First-principles data

CuAuO2 in P63/mmc, #194, (10-10) surface plane, 10.3 Å slab by optPBE-vdW (remark: doubtful: it includes the strain energy of another functional's geometry) → E_surf 0.27 J/m²
In4GaP4Sb in Imm2, (100) surface, 8.4 Å film by HSE → calculated lowest direct band-gap energy E_dir 1.231 eV